Computed values

| compound | symmetry | case | method | remark | highest optical phonon frequency at Γ [cm⁻¹] |
|---|---|---|---|---|---|
| hcp Ir | - | - | vdW-DF3-opt1 | without LO-TO splitting | 203 |
| hexagonal CoCN₂ | No. 194 | ε_biax = -3% in the (0001) plane, all other strains zero | r2SCAN meta-GGA | without LO-TO splitting | 2026 |